Crystal; Symmetry; Functional; Formation energy [eV atom⁻¹]
Ta8Ti7SrC16; P-1; r2SCAN meta-GGA; -0.7
K3Cs; P63/mmc; r²SCAN+rVV10; 0.0